Calculated properties

According to HSE06, antisite tin on the nitrogen sublattice in orthorhombic C1 N2 O1 Sn2 [Pccn] (remark: further charges may be stable) has a transition level above valence band (+3/+1) of 0.67 eV, a transition level below conduction band (+3/+1) of 1.33 eV, a transition level above valence band (+1/-1) of 1.14 eV and a transition level below conduction band (+1/-1) of 0.85 eV. According to PBE0, aluminum-site lanthanum next to a copper interstitial in α-Al$_2$O$_3$ (remark: the host may rearrange around La_Al–Cu_i(-1)) has a transition level above valence band (+1/-1) of 7.41 eV. According to r²SCAN+rVV10, the tetragonal Ag2 Mg1 Si1 Te4(101) surface [I-42m] (top layer a half layer of Mg, then Te, from the bulk band edges) has an ionization energy of 5.5 eV. According to r²SCAN, the (001) surface of TiP2 [Pnma] (ending in P over Ti) has a work function of 4.5 eV. At the HSE06 level, zinc-site lithium in tetragonal P4 Si1 Sn1 Zn2 [I-4] (2c site (0, 0.5, 0.25)) shows a transition level above valence band (0/-1) of 0.04 eV and a transition level below conduction band (0/-1) of 1.91 eV. At the r²SCAN level, the monoclinic Gd$_2$MoO$_6$(010) surface (top layer 2 O, then 2 O, 2 O and 3 Gd, from the bulk band edges) shows an electron affinity of 4.5 eV. According to r²SCAN, a neutral missing oxygen atom in trigonal Ba1 Bi1 Nb1 O6 [P-31c] (O-rich regime) has a formation energy of 1.0 eV. According to r²SCAN, the tetragonal Cu4 Sc3 Zr1(001) surface [P4/mmm] (top layer Sc, then Cu, Sc, Cu and Zr and, on the other side, top layer Cu, then Sc, Cu and Zr) has a mean surface energy of 1.76 J/m² and a mean tensile surface stress averaged over directions of 1.0 N/m.